compound & functional & remark & shortest distance to an Cr atom at the most stable adsorption site [Å] & perpendicular height over the clean surface's highest atom, in the most favorable site [Å] & Bader charge at the preferred adsorption site [e] & absolute value of the Hirshfeld-projected spin moment on the adatom, most stable site [μB] \\
\hline
single aluminum adatom on aluminum (111) with chromium on a quarter of the top-layer lattice sites & DFT-PBEsol & the added element's arrangement is assumed & 2.42 & 1.89 & 0.23 & 0.16 \\